Simulation summary

Formula  Space group  Case  Theory  Mean distance from F to 3 Ga neighbours (for the defect's F) [Å]
wurtzite GaN  P63mc  F on N's site next to Mn on Ga's site, charge +1, Cs symmetry  PBEsol at r2SCAN's lattice  2.152